DFT results

Cl18HLi6Zr6 in P1, triclinic by DFT (r2SCAN) → elastic constant (C24) -0.7 GPa, elastic constant (C25) 3.2 GPa, elastic constant (C26) -0.8 GPa, elastic constant (C34) 0.5 GPa, elastic constant (C35) -3.2 GPa, elastic constant (C36) 0.5 GPa
Ag3F12Mg4 in Im-3, cubic by DFT (r2SCAN) → elastic constant (C11) 147 GPa, elastic constant (C12) 64.7 GPa, elastic constant (C44) 38.3 GPa
CoI12Y7 in R-3, rhombohedral by r2SCAN+rVV10 → elastic constant (C11) 45.0 GPa, elastic constant (C12) 13.2 GPa, elastic constant (C13) 10.8 GPa, elastic constant (C33) 37.2 GPa, elastic constant (C44) 13.6 GPa, elastic constant (C14) 2.6 GPa
C20H22B2N2O14 in P-1 by r2SCAN+rVV10 → elastic constant (C11) 23.1 GPa, elastic constant (C12) 10.1 GPa, elastic constant (C13) 21.1 GPa, elastic constant (C22) 34.1 GPa, elastic constant (C23) 16.9 GPa, elastic constant (C33) 109 GPa
F4GaV in C2/c, monoclinic by r2SCAN+U → elastic constant (C11) 68.0 GPa, elastic constant (C12) 14.8 GPa, elastic constant (C13) 22.3 GPa, elastic constant (C22) 63.1 GPa, elastic constant (C23) 29.6 GPa, elastic constant (C33) 66.6 GPa
F3In in Pnma, orthorhombic by DFT (r2SCAN) → elastic constant (C44) 12.3 GPa, elastic constant (C55) 56.8 GPa, elastic constant (C66) 10.2 GPa
CaLa3Se4 in Cmmm by r2SCAN+rVV10 → elastic constant (C44) 21.8 GPa, elastic constant (C55) 77.1 GPa, elastic constant (C66) 21.5 GPa
Cu8O23Sr16 in P-1, triclinic by DFT (r2SCAN) → elastic constant (C11) 208 GPa, elastic constant (C12) 69.1 GPa, elastic constant (C13) 65.7 GPa, elastic constant (C22) 170 GPa, elastic constant (C23) 65.1 GPa, elastic constant (C33) 159 GPa